Q: What does rev-vdW-DF2 give for an antiparallel bilayer of Bi2Se3 on InSe midway between AbbA BaCbA and AbbA CbAcB stacking (stacking sequence read from the bottom up, capital letters denote anions, lattice-matched by strain) (remark: not checked against measurements; sensitive to the choice of valence shells)?
A: The energy relative to AbbA BaCbA stacking is 12.91 meV per unit cell and the interlayer spacing between the facing atomic planes is 3.039 Å.